Simulation summary

According to DFT-r2SCAN, a film of NbC on GaSb(001) has a specific interfacial energy of 1.19 J/m².
At the HSE06 + spin-orbit coupling level, Al0.375Ga0.625Sb/Al0.9375Ga0.0625Sb on GaSb(001) shows a conduction band step from the first layer to the second layer of 0.112 eV, a valence band step from the second layer to the first layer of 0.253 eV, a calculated energy gap of the first layer of 1.058 eV and a calculated energy gap of the second layer of 1.423 eV.
At the HSE06 + spin-orbit coupling level, the ZnS<sub>1−x</sub>Te<sub>x</sub> (x = 0.9375)–Hg<sub>0.3125</sub>Zn<sub>0.3125</sub>Cd<sub>0.375</sub>Se<sub>0.8125</sub>Te<sub>0.1875</sub> heterointerface grown on GaSb(001) shows a conduction band step from the first layer to the second layer of -1.369 eV, a valence band step from the second layer to the first layer of 0.373 eV, a calculated energy gap of the first layer of 1.864 eV and a calculated energy gap of the second layer of 0.868 eV.
According to r2SCAN+rVV10, P42/n Hf3Ge(110) on R-3c NdAlO3(10-14) (remark: this method failed a lab check: work of separation) has a work of separation (WoS) of 2.33 J/m².
At the r2SCAN+rVV10 level, the hexagonal Zr<sub>5</sub>Al<sub>3</sub>C(10-10)/monoclinic Pb<sub>2</sub>O<sub>3</sub>(10-1) interface shows a shortest distance across the interface of 1.78 Å and an interfacial dipole energy of 0.08 eV.
According to DFT-HSE06, NiGe(212)/Ge(001) contact with Sb dopant atoms on interfacial Ge sites (1.55×10¹⁴ per cm²) (remark: an idealized interface; the same calculation in r2SCAN failed its lab check) has an n-type Schottky barrier Φ<sub>Bn</sub> of 0.48 eV and a hole Schottky barrier height of 0.26 eV.
According to r2SCAN with HSE06 band edges, a film of Ru<sub>2</sub>Si on Si(111), with segregated F (remark: this method failed its lab check) has an n-type barrier height of 0.60 eV and a p-type barrier height of 0.52 eV.
At the r2SCAN+rVV10 level, Im-3m Mo(100) on I4/mmm Ca4As2O(001) (remark: this method failed a lab check: work of separation) shows a work of separation (WoS) of 2.07 J/m².
At the r2SCAN+rVV10 with HSE06 band edges level, a rhombohedral RhF<sub>3</sub>(01-12)/hexagonal WS<sub>2</sub>(0001) stack shows a valence band step from the substrate to the film of -1.90 eV and a conduction band step from the substrate to the film of -0.20 eV.
At the r2SCAN+rVV10 level, the orthorhombic Ca<sub>2</sub>Sn(001)/trigonal CaMg<sub>2</sub>N<sub>2</sub>(0001) interface shows a work of separation (WoS) of 0.83 J/m², a shortest distance across the interface of 2.39 Å and an interfacial dipole energy of 0.90 eV.
According to r2SCAN+rVV10, the tetragonal Zr<sub>5</sub>Te<sub>4</sub>(100)/monoclinic InTaO<sub>4</sub>(110) interface (remark: this method failed a lab check: work of separation) has a work of separation (WoS) of 1.50 J/m².
According to r2SCAN+rVV10, the L10 MnPt(101)/rhombohedral ZnPtF<sub>6</sub>(01-12) interface (remark: this method failed a lab check: work of separation) has a work of separation (WoS) of 1.66 J/m².